PtTiNb<sub>2</sub>S<sub>8</sub> (P3m1), tungsten at the niobium position (WNb) (site 2 of 2), 1 out of 8 by vdW-DF (remark: doubtful: it includes the strain energy of another functional's geometry) → substitution energy 1.80 eV